{"compound": "m-hafnia", "system": "Nb substitutional on Hf next to a Lu substitutional on Hf, charge -1, spin 1/2, about C1 symmetry, nucleus: O with 1 Hf at 2.01 Å, 1 Nb at 2.02 Å and 1 Lu at 2.25 Å, 2.02 Å from the atom with the most spin", "method": "hybrid DFT (HSE06)", "¹⁷O isotropic hyperfine coupling constant [MHz]": 3.24, "uniaxial hyperfine constant b of the oxygen-17 nucleus (A∥ = a + 2b) [MHz]": -4.90, "nuclear quadrupole coupling constant of ¹⁷O [MHz]": -1.87, "η_EFG": 0.84, "atomic spin population (Voronoi partitioning) [electrons]": 0.039, "net p-electron spin within the atom's projector augmented-wave sphere [electrons]": 0.010}
{"compound": "monoclinic ZrO2", "space_group": "P21/c", "system": "C on O's site next to C on O's site, charge -1, spin 1/2, on the O site with 4 Zr at a mean 2.21 Å and the O site with 3 Zr at a mean 2.09 Å, about C1 symmetry, nucleus: O with 3 Zr at 2.06 to 2.13 Å, 4.9 Å from the atom with the most spin", "method": "r2SCAN on HSE06 geometries", "remark": "this charge is never the stable one; in a test radical the isotropic part was over 25% off the all-electron value", "¹⁷O isotropic hyperfine coupling constant [MHz]": -6.49, "uniaxial hyperfine constant b of the oxygen-17 nucleus (A∥ = a + 2b) [MHz]": -0.85}
{"compound": "α-aluminum oxide", "space_group": "R-3c", "system": "Al vacancy next to a Hf substitutional on Al, charge 0, spin 1, about C1 symmetry, nucleus: O with 3 Al at 1.87 to 1.93 Å, 3.26 Å from the atom with the most spin", "method": "PBEsol on HSE06 geometries", "¹⁷O isotropic hyperfine coupling constant [MHz]": -13.5, "uniaxial hyperfine constant b of the oxygen-17 nucleus (A∥ = a + 2b) [MHz]": -45.9, "nuclear quadrupole coupling constant of ¹⁷O [MHz]": -8.80, "atomic spin population (Voronoi partitioning) [electrons]": 0.595}